rutile-type zirconium(IV) oxide(100) (P42/mnm, #136), 9.8 Å thick film | HSE06@PBE | electron affinity χ 2.90 eV; vs lab value: ZrO2 (phase not stated): electron affinity 2.07 eV
lithium gold copper antimonide (Li4AuCuSb2) (R3m, #160), (11-20) face, 9.0 Å thick film | LDA | electron affinity χ 3.29 eV
3R-ZrCl2 (R3m), sheet, 1 layer | LDA | electron affinity χ 3.22 eV
wurtzite AlN (P63mc), (10-10) surface, 8.1 Å film | HSE06@PBE | electron affinity χ 2.77 eV; vs lab value: AlN (wurtzite, P63mc): electron affinity 1.9 eV (298 K)
zinc blende boron monoarsenide(110), 11.8 Å thick film | HSE03 | electron affinity χ 4.73 eV
B1 In1 P2(11-20) (R3m, #160), 5.5 Å thick film | rev-vdW-DF2 | electron affinity χ 4.32 eV
Mg2 S1 Se1(11-20) (R3m, #160), 10.1 Å thick film | r2SCAN | electron affinity χ 2.85 eV
SiO2 (silicon(IV) oxide) (R32, #155), (10-10) face, 4.6 Å thick film | PBE | electron affinity χ 3.40 eV; vs lab value: SiO2 (amorphous): electron affinity 0.9 eV (300 K, approximate)
zirconium tin sulfide (ZrSnS4) (P2/m, #10), 2D form, 1-layer | HSE06 | electron affinity χ 6.08 eV
Si2N2O (disilicon dinitride oxide) (Cmc21, #36), (110) face, 4.7 Å thick film | r2SCAN | electron affinity χ 3.05 eV
Ga2 S1 Se1, 2D form | AM05 | electron affinity χ 3.52 eV
rock salt barium monoselenide(001) (Fm-3m, #225), 13.1 Å thick film | PBEsol | electron affinity χ 2.49 eV; vs lab value: BaSe (cubic, Fm-3m): electron affinity 0.95 eV (298 K)
C1 N4 Si2(100) (Aea2, #41), 11.0 Å thick film | PBEsol | electron affinity χ 2.90 eV
ZnSiN2 (P3m1), (11-20) surface, 9.1 Å film | r2SCAN | electron affinity χ 3.79 eV
Ge1 Sb2 Se4 (R3m, #160), 2D form, 1-layer | HSEsol (remark: doubtful) | electron affinity χ 5.63 eV
Al1 Ga1 N1 P1(11-20) (P3m1, #156), 7.0 Å thick film | LDA | electron affinity χ 4.19 eV